Formula & Symmetry & System & Functional & Atomic volume [Å³ per atom] \\
\hline
orthorhombic CdZn2STe2 & C222 & -1% (001) biaxial strain & PBEsol & 23.7 \\
trigonal ordered Cd0.5Zn0.5Te & P3m1 & - & SevenNet-0 (machine-learned potential) & 32.9 \\